Computed values

At the rev-vdW-DF2 level, the band of the Si-H stretch of SiH bonded to three O (8 modes per cell) on α-cristobalite SiO2(101) with 4.9 Si-H per nm² (1.6 nm² cell) shows an average length of the stretching bonds of 1.478 Å.
According to rev-vdW-DF2, the band of the Si-H stretch of SiH2 bonded to C and Cl (2 modes per cell) at the reacting site after the step SiH2Cl2(g) → SiH2Cl* + Cl* (at the two atoms of one dimer (bare Si and bare C)) on otherwise H-passivated Si(001)-(2×1) surface (2.4 nm² cell) (remark: the product may have lower forms) has an average length of the stretching bonds of 1.500 Å.